Calculated properties

With hybrid DFT (HSE06), we obtain for a Rh_Si center in β-Si3N4 (net spin 3 μB at charge -2 and 2 μB at charge -3, in a metastable form at charge -3) (remark: one charge is never the lowest (negative U); such barriers missed their lab check, and real ones can be far lower) an Eb (Marcus), electron capture, q = -2 of 0.00 eV.
Calculations on C on Ge's site next to a vacancy of Ge in diamond-cubic Ge in Fd-3m (net spin 0 μB at charge 0 and 1 μB at charge -1) with DD-r²SCAN (remark: the spin is unsure; may be a broken-symmetry spin state; from an extrapolated curve; such barriers missed their lab check, and real ones can be far lower) yield an Eb (Marcus), electron capture, q = 0 of 0.78 eV, a classical hole capture barrier at charge -1 from the configuration coordinate diagram of 0.02 eV and a Marcus-theory energy barrier to hole capture, initial charge -1 of 0.03 eV.
Calculations on a Br_O center in monoclinic HfO2 (on the O site with 3 Hf neighbours at a mean 2.08 Å, net spin 0 μB at charge +3 and 1 μB at charge +2) with hybrid DFT (HSE06) (remark: it has rearranged away from the named sites; a lower electronic state was found; one charge is never the lowest (negative U); such barriers missed their lab check, and real ones can be far lower) yield an Eb (Marcus), electron capture, q = +3 of 0.43 eV.
With DFT (r2SCAN), we obtain for Vac_O-Vac_O in β-Ga2O3 (on the O site with 3 Ga neighbours at a mean 1.91 Å and the O site with 3 Ga neighbours at a mean 1.87 Å, net spin 0 μB at charge +2 and 1 μB at charge +1) (remark: one charge is never the lowest (negative U); the host also self-traps holes; from an extrapolated curve; such barriers missed their lab check, and real ones can be far lower) a Marcus-theory energy barrier to hole capture, initial charge +1 of 0.35 eV.
Calculations on Zn_Si-Ni_i in Si (net spin 2 μB at charge 0 and 1 μB at charge -1) with DFT (r2SCAN) (remark: the spin is unsure; such barriers missed their lab check, and real ones can be far lower) yield an Eb (Marcus), electron capture, q = 0 of 0.10 eV and a Marcus-theory energy barrier to hole capture, initial charge -1 of 0.67 eV.
Calculations on a N_i center in alpha-quartz SiO2 in P3_221, no. 154 (net spin 0 μB at charge -1 and 1 μB at charge -2, in a metastable form at charge -1) with DD-r²SCAN (remark: a lower electronic state was found; one charge is never the lowest (negative U); one vibration describes it poorly; the carrier changes its orbital on the way; from an extrapolated curve; such barriers missed their lab check, and real ones can be far lower) yield an Eb (Marcus), electron capture, q = -1 of 0.23 eV and a Marcus-theory energy barrier to hole capture, initial charge -2 of 0.59 eV.
With HISS, we obtain for a vacancy of C in 4H-SiC in P63mc (on the quasi-cubic site of C, net spin 1 μB at charge +1 and 0 μB at charge 0, in a metastable form at charge 0) (remark: a lower electronic state was found; such barriers missed their lab check, and real ones can be far lower) an Eb (Marcus), electron capture, q = +1 of 0.21 eV, a classical hole capture barrier at charge 0 from the configuration coordinate diagram of 0.70 eV and a Marcus-theory energy barrier to hole capture, initial charge 0 of 0.59 eV.
Calculations on a Ru_i center in α-Al2O3 (net spin 2 μB at charge 0 and 1 μB at charge -1) with HISS (remark: the spin is unsure; a lower electronic state was found; one charge is never the lowest (negative U); one vibration describes it poorly; from an extrapolated curve; such barriers missed their lab check, and real ones can be far lower) yield an Eb (Marcus), electron capture, q = 0 of 0.11 eV and a Marcus-theory energy barrier to hole capture, initial charge -1 of 1.77 eV.